At the HSE06 level, Mg2Pd3In (No. 166) shows an elastic constant C33 of 201.8 GPa, an elastic constant C44 of 34.53 GPa, a Poisson's ratio (Hill average) of 0.324, a longitudinal speed of sound in a polycrystal of 4.587 km/s, a transverse speed of sound in a polycrystal of 2.339 km/s and an elastic Debye temperature of 296.1 K.
According to PBEsol, BaAg3Si (No. 107) has an elastic constant C33 of 93.35 GPa, an elastic constant C44 of 19.74 GPa, a Poisson's ratio (Hill average) of 0.360, a longitudinal speed of sound in a polycrystal of 3.635 km/s, a transverse speed of sound in a polycrystal of 1.699 km/s and an elastic Debye temperature of 202.4 K.
At the PBEsol level, LiYS2 (No. 122) shows an elastic constant C33 of 52.18 GPa, an elastic constant C44 of 10.98 GPa and a Poisson's ratio (Hill average) of 0.428.
According to PBEsol, Zr2Nb2Zn (I4/mmm) has an elastic constant C33 of 163.2 GPa, an elastic constant C44 of 46.25 GPa, a Drude plasma energy (mean over directions) of 4.679 eV, a Drude plasma energy (in the basal plane) of 5.288 eV, a Drude plasma energy (along c) of 3.123 eV and a resistivity times mean free path, ρλ (mean over directions) of 8.919 10⁻¹⁶ Ω m².
According to vdW-DF2, Sc2CF2 (No. 166) has an elastic constant C33 of 55.57 GPa, an elastic constant C44 of 11.46 GPa and a Poisson's ratio (Hill average) of 0.257.
At the PBEsol level, InSc3O6 (No. 148) shows an elastic constant C33 of 197.0 GPa, an elastic constant C44 of 60.18 GPa, a Poisson's ratio (Hill average) of 0.288, a longitudinal speed of sound in a polycrystal of 7.269 km/s, a transverse speed of sound in a polycrystal of 3.963 km/s and an elastic Debye temperature of 566.4 K.
At the PBEsol level, Pb3CdSnS5 (R3m) shows an elastic constant C33 of 91.80 GPa, an elastic constant C44 of 37.32 GPa, a Poisson's ratio (Hill average) of 0.312, a longitudinal speed of sound in a polycrystal of 3.803 km/s, a transverse speed of sound in a polycrystal of 1.988 km/s and an elastic Debye temperature of 229.4 K.
At the r²SCAN level, WPtAu (No. 129) shows an elastic constant C33 of 278.2 GPa, an elastic constant C44 of 37.56 GPa, a Poisson's ratio (Hill average) of 0.384, a longitudinal speed of sound in a polycrystal of 3.883 km/s, a transverse speed of sound in a polycrystal of 1.685 km/s and an elastic Debye temperature of 224.0 K.
At the rVV10 level, Mo2TiS3Se3 (No. 156) shows an elastic constant C33 of 49.77 GPa, an elastic constant C44 of 16.19 GPa and a Poisson's ratio (Hill average) of 0.240.
According to PBEsol, SrRhZnAl2 (No. 107) has an elastic constant C33 of 118.7 GPa, an elastic constant C44 of 41.91 GPa, a Poisson's ratio (Hill average) of 0.293, a longitudinal speed of sound in a polycrystal of 4.742 km/s, a transverse speed of sound in a polycrystal of 2.563 km/s and an elastic Debye temperature of 316.0 K.
According to PBEsol, Sc3SiN (No. 127) has an elastic constant C33 of 217.3 GPa, an elastic constant C44 of 76.61 GPa, a Poisson's ratio (Hill average) of 0.244, a longitudinal speed of sound in a polycrystal of 7.886 km/s, a transverse speed of sound in a polycrystal of 4.589 km/s and an elastic Debye temperature of 603.1 K.
According to HSE06, HfNiGe2 (P4/nmm) has an elastic constant C33 of 203.0 GPa, an elastic constant C44 of 93.52 GPa, a Poisson's ratio (Hill average) of 0.267, a longitudinal speed of sound in a polycrystal of 4.801 km/s, a transverse speed of sound in a polycrystal of 2.706 km/s and an elastic Debye temperature of 356.9 K.
At the PBEsol level, Zr3NbGa2N2 (No. 156) shows an elastic constant C33 of 253.8 GPa, an elastic constant C44 of 114.2 GPa, a Poisson's ratio (Hill average) of 0.262, a longitudinal speed of sound in a polycrystal of 6.296 km/s, a transverse speed of sound in a polycrystal of 3.576 km/s and an elastic Debye temperature of 477.2 K.
According to HSE06, Zr2RuZn (No. 123) has an elastic constant C33 of 194.5 GPa, an elastic constant C44 of 67.58 GPa, a Poisson's ratio (Hill average) of 0.290, a longitudinal speed of sound in a polycrystal of 5.470 km/s, a transverse speed of sound in a polycrystal of 2.977 km/s and an elastic Debye temperature of 378.5 K.
According to PBEsol, BaAg2SiS4 (No. 121) has an elastic constant C33 of 55.52 GPa, an elastic constant C44 of 19.53 GPa, a highest zone-centre vibration of the computed cell of 506.6 cm⁻¹ and a Poisson's ratio (Hill average) of 0.371.
At the PBEsol level, RbAgF2 (No. 166) shows an elastic constant C33 of 59.22 GPa, an elastic constant C44 of 2.20 GPa, a Poisson's ratio (Hill average) of 0.411, a longitudinal speed of sound in a polycrystal of 2.395 km/s, a transverse speed of sound in a polycrystal of 0.930 km/s and an elastic Debye temperature of 107.5 K.
At the GAM level, RbBe4As3 (No. 123) shows an elastic constant C33 of 70.44 GPa, an elastic constant C44 of 23.29 GPa, a Poisson's ratio (Hill average) of 0.238, a longitudinal speed of sound in a polycrystal of 4.558 km/s, a transverse speed of sound in a polycrystal of 2.674 km/s and an elastic Debye temperature of 334.4 K.
At the LDA level, TiSb2O6F2 (No. 147) shows an elastic constant C33 of 51.26 GPa, an elastic constant C44 of 8.55 GPa and a Poisson's ratio (Hill average) of 0.344.
According to HSE06, YPt3P (No. 99) has an elastic constant C33 of 329.7 GPa, an elastic constant C44 of 71.08 GPa, a Poisson's ratio (Hill average) of 0.312, a longitudinal speed of sound in a polycrystal of 4.606 km/s, a transverse speed of sound in a polycrystal of 2.406 km/s and an elastic Debye temperature of 310.3 K.
According to PBEsol, W3V2C5 (No. 187) has an elastic constant C33 of 866.7 GPa, an elastic constant C44 of 203.6 GPa, a Poisson's ratio (Hill average) of 0.246, a longitudinal speed of sound in a polycrystal of 7.363 km/s, a transverse speed of sound in a polycrystal of 4.275 km/s and an elastic Debye temperature of 659.4 K.
At the HSE06 level, Sr2Ag8ZnHg (P-6m2) shows an elastic constant C33 of 102.4 GPa, an elastic constant C44 of 22.33 GPa, a highest zone-centre vibration of the computed cell of 191.6 cm⁻¹, an energy of mixing from SrAg4Zn and SrAg4Hg in the P-6m2 structure of 1.223 meV/atom, a Poisson's ratio (Hill average) of 0.319 and a longitudinal speed of sound in a polycrystal of 3.332 km/s.
At the r²SCAN level, Ca2CdO3 (P-3m1) shows an elastic constant C33 of 208.9 GPa, an elastic constant C44 of 62.36 GPa, a Poisson's ratio (Hill average) of 0.277, a longitudinal speed of sound in a polycrystal of 6.623 km/s, a transverse speed of sound in a polycrystal of 3.681 km/s and an elastic Debye temperature of 511.2 K.
According to PBEsol, BaSrCa2Pt (No. 123) has an elastic constant C33 of 56.46 GPa, an elastic constant C44 of 9.99 GPa, a Drude plasma energy (mean over directions) of 2.741 eV, a Drude plasma energy (in the basal plane) of 2.827 eV, a Drude plasma energy (along c) of 2.561 eV and a resistivity times mean free path, ρλ (mean over directions) of 26.64 10⁻¹⁶ Ω m².
At the PBEsol level, B2NP (No. 115) shows an elastic constant C33 of 504.8 GPa, an elastic constant C44 of 248.3 GPa, a Poisson's ratio (Hill average) of 0.146, a Vickers hardness (empirical estimate) of 32.40 GPa, a longitudinal speed of sound in a polycrystal of 12.69 km/s and a transverse speed of sound in a polycrystal of 8.173 km/s.
According to HSE06+D3(BJ), NbPtS2Se2 (No. 164) has an elastic constant C33 of 53.66 GPa, an elastic constant C44 of 26.28 GPa and a Poisson's ratio (Hill average) of 0.249.
According to PBEsol, K3LuTa2O8 (No. 164) has an elastic constant C33 of 95.52 GPa, an elastic constant C44 of 11.67 GPa, a Poisson's ratio (Hill average) of 0.270, a longitudinal speed of sound in a polycrystal of 3.724 km/s, a transverse speed of sound in a polycrystal of 2.092 km/s and an elastic Debye temperature of 269.2 K.
According to PBEsol, NbAu4 (I4/m) has an elastic constant C33 of 216.5 GPa, an elastic constant C44 of 43.13 GPa, a Poisson's ratio (Hill average) of 0.420, a longitudinal speed of sound in a polycrystal of 3.672 km/s, a transverse speed of sound in a polycrystal of 1.360 km/s and an elastic Debye temperature of 179.0 K.
According to HSE06, Ti2InB6 (R-3m) has an elastic constant C33 of 397.3 GPa, an elastic constant C44 of 148.7 GPa, a Poisson's ratio (Hill average) of 0.188, a longitudinal speed of sound in a polycrystal of 9.233 km/s, a transverse speed of sound in a polycrystal of 5.724 km/s and an elastic Debye temperature of 895.1 K.
According to PBEsol, Ti5Re3 (P4/mmm) has an elastic constant C33 of 262.1 GPa, an elastic constant C44 of 46.35 GPa, a Poisson's ratio (Hill average) of 0.349, a longitudinal speed of sound in a polycrystal of 4.936 km/s, a transverse speed of sound in a polycrystal of 2.378 km/s and an elastic Debye temperature of 320.7 K.
At the PBEsol level, Ag3AsS4 (silver thioarsenate) (No. 121) shows an elastic constant C33 of 76.12 GPa, an elastic constant C44 of 18.23 GPa, a Poisson's ratio (Hill average) of 0.397, a longitudinal speed of sound in a polycrystal of 4.098 km/s, a transverse speed of sound in a polycrystal of 1.692 km/s and an elastic Debye temperature of 203.9 K.
At the PBEsol level, MoRh3Zn2 (No. 123) shows an elastic constant C33 of 257.9 GPa, an elastic constant C44 of 144.1 GPa, a Drude plasma energy (mean over directions) of 5.902 eV, a Drude plasma energy (in the basal plane) of 6.432 eV, a Drude plasma energy (along c) of 4.665 eV and a resistivity times mean free path, ρλ (mean over directions) of 8.168 10⁻¹⁶ Ω m².
According to LDA, CsLiZnSe2 (No. 119) has an elastic constant C33 of 48.95 GPa, an elastic constant C44 of 24.98 GPa, a Poisson's ratio (Hill average) of 0.228, a longitudinal speed of sound in a polycrystal of 3.619 km/s, a transverse speed of sound in a polycrystal of 2.148 km/s and an elastic Debye temperature of 246.2 K.